Calculated properties

- 4H-SiC in P6_3mc, C antisite on the Si site next to a C interstitial (C_Si–C_i), 4H polytype, charge -1, spin 1/2, on the quasi-cubic site of Si, about Cs symmetry, nucleus: C with 4 Si at 1.86 to 1.89 Å, 4.29 Å from the atom with the most spin, mean of 2 alike: DD-PBE0 on HSE06 geometries ¹³C Fermi contact term a 10.7 MHz, dipolar part of the ¹³C hyperfine interaction, (A∥ − A_iso)/2 1.07 MHz, spin density integrated over the atom's Voronoi cell 0.011 electrons
- monoclinic ZrO2, C on the O site next to C on the O site (C_O–C_O), charge -1, spin 1/2, on the O site with 4 Zr at a mean 2.21 Å and the O site with 3 Zr at a mean 2.09 Å, about C1 symmetry, nucleus: C with 1 C at 1.44 Å and 4 Zr at 2.14 to 2.41 Å, part of the defect, 1.44 Å from the atom with the most spin: r2SCAN on HSE06 geometries (remark: this charge is never the stable one; in a test radical the isotropic part was over 25% off the all-electron value) ¹³C Fermi contact term a 5.35 MHz, dipolar part of the ¹³C hyperfine interaction, (A∥ − A_iso)/2 14.8 MHz
- atomic F on the Mo/Si-terminated tetragonal MoSi2(110) surface, the most weakly bound atom of an adsorbed layer of 9.3 F atoms/nm² (5 per cell), with the others left on the surface, most stable site: rev-vdW-DF2 (remark: metastable, as a structure with a displaced host atom lies lower) maximum displacement of a substrate atom due to all F atoms in the supercell 0.80 Å, energy cost of the host-lattice distortion caused by all F atoms in the cell together 1.37 eV
- Al3Hf in I4/mmm, unsupported 1.88-nm-thick nanosheet with (112) faces, made, D0₂₂ (tI8) phase, 8-atomic-layer film, temperature 300 K, current flowing along [1-10]: DFT-r2SCAN (remark: not checked against measurements) width-normalised Sharvin conductance GSh/W 7.33 G₀/nm, ballistic conductance per unit cross-sectional area 0.302 ×10¹⁵ S/m², ballistic conductance per area normalized to the bulk value 0.650, conductivity relative to bulk at the same constant relaxation time 0.395
- Pd2Si in P-62m, Ti migration by the vacancy mechanism, on Pd's site, paired with a vacancy of Pd: optB86b-vdW on r2SCAN geometries Ti magnetic moment at the saddle point 0 μ_B
- a single Ni adatom on Rh(111) under 3% of biaxial compression: transition-state theory on RPBE with PBEsol's prefactor (remark: not checked against measurements; functionals disagree on its spin; only a scale, as the barrier is under 3 kT) hopping rate per path in the easiest direction at 400 °C 2.1e+11 s⁻¹
- amorphous In-Ga-Zn oxide (In:Ga:Zn = 5:1:3), In atom (bonded to 6 O; 2.61 Å from the defect) at two interstitial H from a split H2 (charge 0; as one H on metal and a hydroxyl; the metals nearest to either H are Zn at 1.7 Å, Zn at 2.0 Å, In at 2.5 Å, In at 2.6 Å and In at 2.6 Å): DFT-r2SCAN (remark: such values missed their lab check, which had only other elements; a learned potential made the glass; the sign means little, as η is near 1) C_Q(¹¹⁵In) 163 MHz, asymmetry parameter η of the electric field gradient tensor 0.92
- bare Ru(0001), C atom (bonded to H, 2 C and Hf; one of 6 alike) of intact adsorbed HfCp2Me2, coverage 0.99 per nm²: RPBE ΔSCF on r2SCAN+rVV10 geometries (remark: its lab check passed, but had no case like this; partly dissociated, with a bond stretched by over 18%) C 1s core-level binding energy (CLBE, Fermi-level reference, aligned to one measured peak) 284.50 eV
- reaction of HF2⁻(aq) with the low-k SiOCH model cluster Si(CH3)(OH)2-OSiH3 that cleaves the Si–O bond, A-type (associative) path, +1 explicit H2O, 1 M etchant: PBE0-D3(BJ)/SMD//B3LYP-D4 (remark: this method missed its lab check; with so few waters the barrier may be far off) ΔG‡ at 25 °C (maximum rise in G from the reactants or any prior minimum) 59.2 kJ/mol, decadic logarithm of the Eyring–Polanyi rate per bond in s⁻¹ at 25 °C with etchant at 1 mol dm⁻³ 2.4
- hydroxylated (-111) surface of monoclinic HfO2 with 2.3 terminal and 2.3 bridging OH groups per nm², O atom (in C8H10O2Ru; bonded to C) of the adsorbed product of the step Ru(dmbd)(CO)3 → Ru(dmbd)(CO)2* + CO (dmbd = 2,3-dimethylbutadiene), coverage 0.76 × 10¹⁴ cm⁻²: r2SCAN ΔSCF on r2SCAN+rVV10 geometries (remark: not checked against measurements; the product may have lower forms) core-level O 1s binding-energy shift (relative to O bonded to C in gaseous Ru(dmbd)(CO)3) -1.00 eV, initial-state part of the O 1s shift (relative to O bonded to C in gaseous Ru(dmbd)(CO)3) -0.10 eV, final-state (screening) part of the O 1s shift (relative to O bonded to C in gaseous Ru(dmbd)(CO)3) -0.90 eV
- 2H-AlN, C on the N site next to Y on the Al site (C_N–Y_Al), charge +3, C1 symmetry, local vibrational mode: the only one, mainly a stretch of N-C: DFT-r2SCAN (remark: the structure may be metastable in r2SCAN) ¹²C→¹³C isotope shift of the harmonic frequency for the defect's C atom -24.9 cm^-1, isotopic shift in harmonic frequency on replacing ¹⁴N with ¹⁵N at a site 1.40 Å from the defect's C -14.5 cm^-1
- 4-layer GaS with AbbA BccB CbbC BccB stacking, bottom-up stacking notation, uppercase anions: HSE06-D3(BJ) on r2SCAN+rVV10 geometries (remark: not checked against measurements) electrostatic potential step Δφ across the slab (vacuum above minus below) -7.3 mV, out-of-plane 2D polarization (positive upward) -0.065 pC/m
- the aqueous cleavage of the Si-O bond of Si(GeH3)3-OH (a cluster model of SiGe) by H3PO4, 3 further explicit waters, etchant at 1 mol/L, direct path with no adduct: ωB97M-V/C-PCM//B3LYP-D4 (remark: this method missed its lab check) ΔG‡ at 25 °C (maximum rise in G from the reactants or any prior minimum) 73.5 kJ/mol, decadic logarithm of the Eyring–Polanyi rate per bond in s⁻¹ at 25 °C with etchant at 1 mol dm⁻³ -0.1
- C in Fd-3m, Ge on C's site next to interstitial C, charge +1, C1 but nearly Cs symmetry, local vibrational mode: the highest of 3 found about its light atoms, mainly a stretch of C-C: DFT-r2SCAN ¹²C→¹³C isotope shift of the harmonic frequency for the defect's C atom -37.0 cm^-1, ¹²C→¹³C isotope shift of the harmonic frequency for one C atom 1.30 Å from the defect's C -30.1 cm^-1
- Si-I, substitutional K (K_Si), 1×10²⁰ cm⁻³ neutral defects, each with 1 unpaired electron and potassium relaxed off-center: r2SCAN + T-matrix and Boltzmann transport (remark: this method missed its lab check; leaves out scattering by the defect's spin or reorientation; rough, as an atom is too loosely held to be harmonic) κL (300 K, defect mass perturbation only) 154 W/mK, lattice thermal conductivity κL at room temperature including only the force-constant perturbation of the defect 54.0 W/mK
- B1 MgO, Ti on the Mg site next to a missing Mg atom (Ti_Mg–v_Mg), charge +2, spin 1, about C2v symmetry, nucleus: Mg with 6 O at 2.06 to 2.13 Å, 2.13 Å from the atom with the most spin: DD-PBE0 on HSE06 geometries (remark: HSE06, which gave the structure, may spread the hole too far; the isotropic part lacks core polarization) ²⁵Mg isotropic hyperfine coupling constant 1.80 MHz, b(²⁵Mg) = (A∥ − a)/2 0.11 MHz
- α-cristobalite SiO2(101) surface with 4.9 single silanol groups per nm², band of the bend of OH bonded to Si (the higher in wavenumber of 2 such; one mode per cell) at the reacting site before the step Hf-O-H* + AlMe3 → Hf-O-AlMe2* + CH4 (earlier: HfCl4 binds at O-H and loses Cl as HCl, then H2O replaces the grafted group's Cl with OH, releasing HCl (three times)), cell area 1.6 nm²: DFT-PBEsol (remark: not checked against measurements; rough, from few k-points) per-cell infrared absorption intensity summed over x and y in the surface plane 46 km/mol
- gaseous Nb(NtBu)F2, name: (tert-butylimido)difluoroniobium: G0W0@ωB97X-D3(BJ)//ωB97X-D3(BJ) (remark: not checked against measurements) negative of the energy of occupied level 19 relative to vacuum, counted from the highest, degenerate levels grouped 26.9 eV, negative of the energy of occupied level 20 relative to vacuum, counted from the highest, degenerate levels grouped 34.8 eV, negative of the energy of occupied level 21 relative to vacuum, counted from the highest, degenerate levels grouped 35.5 eV
- amorphous multicomponent oxide with In, Ga and Zn cations in a mole ratio of 1:3:6, O atom (of a hydroxyl; neighbours Zn at 1.98 Å (which has 4 O), Zn at 2.05 Å (4 O), Zn at 2.08 Å (4 O); H at 0.997 Å; 1.0 Å from the defect) at interstitial H (charge +1; as a hydroxyl; nearest metals Zn at 2.4 Å, Zn at 2.4 Å, Zn at 2.5 Å, Ga at 2.6 Å and Zn at 2.6 Å), 1 eV broadening applied, energy calibrant: measured ZnO peak: r2SCAN with half a core hole (remark: not checked against measurements; a learned potential made the glass) O K-edge XANES peak height (absolute cross section, peak 1 of 4) 0.84 Mb, O K-edge absorption cross section at the 2nd of 4 peaks 1.22 Mb, O K-edge absorption cross section at the 3rd of 4 peaks 1.04 Mb, absolute height of the 4th of 4 oxygen K-edge XAS peaks 0.60 Mb
- amorphous ZrF4, reaction Zr* + 4 F* + 2 Si(CH3)3(OCH3)(g) → Zr vacancy + ZrF2(OCH3)2(g) + 2 SiF(CH3)3(g) at a top Zr atom (originally bonded to 6 F), 1.39 nm² cell: HSE06-D3(BJ)//r2SCAN+rVV10 (remark: r2SCAN+rVV10 missed its lab check on which materials etch; one site of one small amorphous model) overall reaction energy, normalised to the number of atoms removed 2.45 eV
- a single Ti adatom on bare RuAl(110): transition-state theory on rev-vdW-DF2 (remark: the same calculation in r2SCAN+rVV10 missed its lab check on barriers) hopping rate per path in the easiest direction at 25 °C 1.3e-07 s⁻¹, hopping rate per path in the easiest direction at 100 °C 0.0015 s⁻¹, hopping rate per path in the easiest direction at 250 °C 63 s⁻¹, hopping rate per path in the easiest direction at 400 °C 23000 s⁻¹
- Si_Zr in the TiN(001)/a-ZrO2/TiN(001) stack with 5.2 excess O per nm², 2.5 Å from the terminating plane of the electrode at interface 1, local bonding 1 N + 6 O, density per area 8.6×10¹³ cm⁻²: DFT-HSE06 (remark: one site in one model) number of electrons transferred from the defect to the electrode (Bader) -0.14, Bader charge of the Si atom 3.29 e
- threefold-coordinated Si atom with one dangling bond and three C neighbours, near the interface between Al2O3 and 4H-SiC(0001), 0.8 Å into the 4H-SiC from interface 1, the Si face, (0001), of 4H-SiC against Al2O3, total charge 0, reaction: Si• + NH3 → Si-NH2 + H: r2SCAN+rVV10 (remark: one path at one site in one model; an end point may not be fully relaxed; more than one step, with one saddle converged; not checked against measurements) energy of the transition state with respect to the neutral dangling bond plus free NH3 0.48 eV
- amorphous In-Ga oxide (In:Ga = 3:1), O atom (bonded to 2 In and 1 Ga; 2.65 Å from the defect) at an O vacancy holding one H (charge +1; as H on metal; the missing O was bonded to 3 In and 1 Ga; nearest metals Ga at 2.0 Å, In at 2.1 Å, In at 2.2 Å, In at 2.4 Å and In at 3.6 Å): LAK on r2SCAN geometries (remark: such values missed their lab check; a learned potential made the glass) C_Q(¹⁷O) 4.85 MHz